| compound | space group | theory | result |
|---|---|---|---|
| NiAg3SbO5 | C2/m, #12 | DFT-r2SCAN | density 7.19 g/cm³; energy above competing phases 27 meV/atom; cohesive energy 3.87 eV/atom; states at Fermi level 0.03 per eV per atom |
| SrKP | P4/nmm, #129 | DFT-PBE | density 2.40 g/cm³; energy above competing phases 1 meV/atom; cohesive energy 2.71 eV/atom |
| TlNaTe2 | I4/m, #87 | r2SCAN+rVV10 | density 6.46 g/cm³; cohesive energy 2.65 eV/atom; states at Fermi level 0.197 per eV per atom |
| TlGd2EuN | P4/mmm, #123 | DFT-r2SCAN | density 9.47 g/cm³; cohesive energy 4.37 eV/atom; states at Fermi level 0.52 per eV per atom |
| Li5Ge2 | Immm, #71 | DFT-PBE | density 2.35 g/cm³; energy above competing phases 110 meV/atom; cohesive energy 2.47 eV/atom; states at Fermi level 0.23 per eV per atom |
| TaAcO4 | C2/c, #15 | DFT-r2SCAN | density 8.80 g/cm³; energy above competing phases 25 meV/atom; cohesive energy 7.31 eV/atom |
| YPt5Sb | R-3m | DFT-r2SCAN | density 15.46 g/cm³; energy above competing phases 79 meV/atom; cohesive energy 5.71 eV/atom; states at Fermi level 0.43 per eV per atom |
| Ru2CaB2 | Fddd, #70 | DFT-r2SCAN | density 6.06 g/cm³; cohesive energy 5.81 eV/atom; states at Fermi level 0.51 per eV per atom |
| MoLiO2 | C2/m, #12 | r2SCAN+U | density 5.49 g/cm³; energy above competing phases -37 meV/atom |
| BeRuP | F-43m, #216 | DFT-r2SCAN | density 5.95 g/cm³; cohesive energy 4.62 eV/atom; states at Fermi level 0.50 per eV per atom |
| Cs2LiBr3 | Pmmm | r2SCAN+rVV10 | density 3.93 g/cm³; cohesive energy 3.14 eV/atom |
| VCa2N3 | C2/c, #15 | DFT-r2SCAN | density 3.43 g/cm³; energy above competing phases -144 meV/atom; cohesive energy 5.28 eV/atom |